First-principles data

| Compound | Space group | Method | Bulk modulus [GPa] |
|---|---|---|---|
| Mg1 S3 Si1 | Cc, no. 9 | PET-OMAD-S+D3(BJ) (machine-learned potential) | 32 |